Sr₃CaBi₂ (space group Ibam) | r2SCAN+rVV10 | net spin moment 0.00 μ_B/atom
Ba₅LaO₆ (space group C2/m) | r2SCAN | interband contribution to ε_2 at 0.5 eV 6.1 | interband contribution to ε_2 at 0.75 eV 1.2 | interband contribution to ε_2 at 1 eV 0.44 | interband contribution to ε_2 at 1.25 eV 0.25 | interband contribution to ε_2 at 1.5 eV 0.19 | interband contribution to ε_2 at 2 eV 0.11
BiN₃S₄Cl₄ (space group P1̄) | r2SCAN+rVV10 | E(VB) − E(VB−1) 0.00 eV
KZnInBr₄ (space group P2₁/m) | r2SCAN+rVV10 | hole effective mass at 3° from the normal to the ab plane 1.1 m_e | b-axis hole effective mass 1.1 m_e | hole effective mass at 3° from the a axis 2.2 m_e
ScTiIn₂ (space group P4/mmm) | r2SCAN | computed band-gap energy 0.00 eV
CsCuHfTe₃ (space group P2₁/m) | r2SCAN+rVV10 | occupied Te 5s band center relative to the valence band maximum -11.52 eV | number of 5p electrons per tellurium atom in filled states 4.7 | occupied Te 5p band center relative to the valence band maximum -3.00 eV
Sr₂YPd₄Ga₃ (space group P4̄m2) | r2SCAN | reflectivity at 450 nm 47 % | reflectivity at 550 nm 56 % | reflectivity at 633 nm 59 % | reflectivity at 650 nm 61 %
Pb₂NiTeO₆ (space group Fm3̄m) | r2SCAN+U | number of 5s electrons per tellurium atom in filled states 0.7 | occupied Te 5s band center relative to the valence band maximum -9.49 eV | number of 5p electrons per tellurium atom in filled states 1.2 | occupied Te 5p band center relative to the valence band maximum -5.60 eV | number of 2p electrons per oxygen atom in filled states 5.1 | occupied O 2p band center relative to the valence band maximum -2.26 eV
C11H8BrHgI2N3O (space group C2/m) | r2SCAN+rVV10 | avg. Bader charge (Hg) 0.54 e | avg. Bader charge (C) 0.38 e | avg. Bader charge (O) -1.21 e | avg. Bader charge (N) -1.31 e | avg. Bader charge (H) 0.14 e | avg. Bader charge (I) -0.29 e
Sc₃IrGa₂ (space group P4/mmm) | r2SCAN | DOS(E_F) 0.40 per eV per atom
SrYCuS₃ (space group Pnma) | r2SCAN shifted to the HSE06 gap | index of refraction along a at a wavelength of 589 nm 2.57 | RI at 589 nm (along b) 2.57 | c-axis refractive index at 589 nm 2.49
Ti3V (space group Cmcm) | r2SCAN | average Bader volume of Ti 15.5 Å^3 | average Bader volume of V 20.8 Å^3